First-principles data

single-layer MoSSe (S side down) in contact with Ru(10-10) was studied in r²SCAN+rVV10 with HSE06 band edges (remark: this method failed a lab check: a barrier's change between two contacts, against spectra), where its n-SBH equals 0.651 eV and its p-SBH equals 1.30 eV.
Cu2CdSiTe4(103) with a Hf(0001) overlayer was studied in r²SCAN+rVV10 with HSE06 band edges (remark: this method failed a lab check: a barrier's change between two metals on one substrate), where its n-SBH equals 0.708 eV and its p-SBH equals 0.432 eV.
TiN(001) on top of ZnO(11−20) was studied in r²SCAN+rVV10 with HSE06 band edges, where its n-SBH equals -0.485 eV.
Mg2PN3(100) with a TaO2(110) overlayer was studied in r²SCAN+rVV10 with HSE06 band edges (remark: this method failed a lab check: a barrier's change between two metals on one substrate), where its n-SBH equals 3.37 eV and its p-SBH equals 1.78 eV.
Within r²SCAN+rVV10 with HSE06 band edges, single-layer phosphorene in contact with IrTe2 (remark: this method failed a lab check: a barrier's change between two contacts, against spectra) is found to have an n-SBH of 1.07 eV and a p-SBH of 0.448 eV.
monolayer ZrSe2 on Pt(110) was studied in r²SCAN+rVV10 with HSE06 band edges (remark: the sheet didn't stay whole; this method failed a lab check: a barrier's change between two contacts, against spectra), where its n-SBH equals 0.583 eV and its p-SBH equals 0.459 eV.
BaCu4S3(010) with an Al(100) overlayer, coincidence cell 2 was studied in r²SCAN+rVV10 with HSE06 band edges (remark: this method failed a lab check: a barrier's change between two metals on one substrate), where its n-SBH equals 0.293 eV and its p-SBH equals 0.573 eV.
Within r²SCAN+rVV10 with HSE06 band edges, CdZnTe2(100) [zincblende (110)] with a TiGa3(001) overlayer (remark: this method failed a lab check: a barrier's change between two metals on one substrate) is found to have an n-SBH of 0.489 eV and a p-SBH of 1.04 eV.